Computed values

Compound, Space group, System, Method, Remark, Result
K4NaAt5, R-3m, "(11-20) surface, 5.0 Å film", HSE06, -, theoretical band gap 3.92 eV
Li2CuSn2, I41/amd, -, r²SCAN+SOC, -, DOS within ~0.2 eV of EF 0.254 states/eV per atom
Ag8As (100) surface, I4/mmm, 8.7 Å thick layer, r²SCAN+SOC, doubtful, WF 4.30 eV
Sc3Ir2Cu, Cmmm, "neutral iridium vacancy defect (Vac_Ir), relative to the pure elements, supercell of 24 atoms", PET-MAD-S 1.6 (machine-learned potential), -, ΔEf 2.47 eV
ScTiCu4Al2, I41/amd, -, MACE-MPA-0 (machine-learned potential), -, compression modulus 121 GPa
Zr3NbN3 (001) surface, Cmcm, 6.9 Å thick layer, PET-OMat-S (machine-learned potential), -, γ_surf 1.43 J m-2
HfRh2Ga, I4/mmm, "substitutional nickel on the rhodium site (Ni_Rh), site fraction 1/16", PET-OMat-S (machine-learned potential), -, substitution energy 0.98 eV
TiNbPdZn, P4mm, -, r2SCAN, -, atomic volume 15.8 Å³ per atom
TaSn2S3Se3, P3m1, -, HSE06+D3(BJ), -, elastic stiffness coefficient c33 50.81 GPa; elastic stiffness coefficient c44 16.74 GPa; polycrystalline Poisson's ratio ν (Hill average) 0.235
Cs2CoS2F, P-3m1, "neutral sulfur vacancy defect (Vac_S), 24-atom simulation cell", PBEsol, "doubtful: the moment doesn't fit the electron count, so bands are partly filled on this k-mesh", theoretical energy gap between occupied and unoccupied states 0.000 eV
V4Mo, R-3m, "(0001) surface, 13.0 Å film", HSE12s, -, WF 3.90 eV
GeGaSbSe, P3m1, "2D sheet, 1 layer thick", MS1, -, EA 4.00 eV
LaMn2GeSi (100) surface, I4mm, 4.0 Å thick layer, HSE06, doubtful: it includes the strain energy of another functional's geometry, γ_surf 1.41 J m-2
InSnSb, R3m, "substitutional thallium on the indium site (Tl_In) (site 1 of 2), site fraction 1/8", HSE06, -, substitution energy -0.01 eV
ordered GeSe0.5Te0.5, R3m, "substitutional arsenic on the tellurium site (As_Te), site fraction 1/7", r2SCAN, -, cell parameter a 3.996 angstrom; cell parameter along the c axis 21.94 angstrom; average of the 6 shortest interatomic distances from the doping site 2.840 angstrom; volume change per atom -1.613 %
YLuO3, R3c, "neutral lutetium vacancy defect (Vac_Lu), relative to the pure elements, supercell of 30 atoms", r²SCAN+rVV10, -, ΔEf 14.34 eV